Calculations on ZrAu2 (I4/mmm) with SevenNet-0 (machine-learned potential) yield a volume of 19 Å3/atom. Calculations on MnFeC2O6 (R-3) (+1.5% biaxial strain in the (0001) plane) with PET-OMat-S (machine-learned potential) yield an elastic strain energy of 3.133 meV/atom and a ⟨σ∥⟩ (tension positive) of 3.122 GPa. With rigid-ion Morse (force field), we obtain for SrCaTi2O6 (P4/mmm) (7.5 GPa) a volume of 11 Å3/atom. Calculations on CaSrHf2O6 (P4/mmm) with r²SCAN yield a calculated minimum direct band gap of 4.405 eV. Calculations on Mg2CdZnO4 (Pm) with r²SCAN yield an average electron effective mass of 0.26 m₀. Calculations on ordered ZnS0.5Se0.5 (P3m1) (1 GPa) with LDA yield a volume of 20 Å3/atom. Calculations on YInF6 (P4/mmm) (+1.5% equibiaxial strain in (110), other strain components zero) with PBEsol (remark: doubtful) yield a hole effective mass mh* harmonically averaged over directions of 3.515 m₀. Calculations on TiN (fixed ZrN cell) with r²SCAN yield a mean density of states in a window of roughly ±0.2 eV centred on EF of 0.592 states/eV per atom and a ⟨vF⟩ of 5.445 10⁵ m/s. With PET-OMAD-S (machine-learned potential), we obtain for In6P5As (C222) (biaxial ε∥ = +1%, (001) plane) an elastic strain energy of 1.305 meV/atom and a ⟨σ∥⟩ (tension positive) of 0.813 GPa. Calculations on GeSi2O6 (C2) ([001] axis strained by -2.4%, remaining dimensions unchanged) with PBE (remark: doubtful) yield a minimum first-shell coordination distance d_min of Ge of 1.750 Å and a maximum distance from Ge to its first-shell neighbors of 1.752 Å. With revPBE, we obtain for K2CuBiI6 (Fm-3m) a calculated minimum direct band gap of 1.189 eV. With LDA, we obtain for PbZnSe2 (P3m1) a volume of 25 Å3/atom. With PBEsol, we obtain for CaPbSn2O6 (Pmm2) a ρ_calc of 7.136 g/cm^3, a mean nearest-neighbour distance of 2.116 Å, a lattice parameter a of 4.035 Å, a cell parameter along the b axis of 8.097 Å, a lattice parameter c of 4.136 Å and a mean Sn-site bond distance (CN = 6) of 2.050 Å. Calculations on HfSSe (P3m1) with optB88-vdW yield a wavenumber of the lowest-lying optical phonon at the Brillouin zone centre (negative if imaginary) of 109.8 1/cm. Calculations on Fe2Co3Ni3 (P-4m2) (biaxial ε∥ = -1%, (001) plane) with PBE yield a lattice parameter a of 3.524 Å, a lattice parameter c of 7.073 Å, a ρ_calc of 8.784 g/cm^3, a mean nearest-neighbour distance of 2.489 Å, a minimum first-shell coordination distance d_min of Ni of 2.489 Å and a maximum distance from Ni to its first-shell neighbors of 2.504 Å. Calculations on ScAl3O6 (P-3m1) (-3% equibiaxial strain in (0001), other strain components zero) with HSE06 yield a calculated minimum direct band gap of 6.657 eV.